Si6Ge5C (space group P31m)
functional: hybrid DFT (HSE06)
energy of mixing from SiC and SiGe in the P63mc structure: 121.8 meV/atom

Si3Ge2C (space group Cmc2_1)
functional: DFT (LDA)
energy of mixing from SiC and SiGe in the P63mc structure: 140.2 meV/atom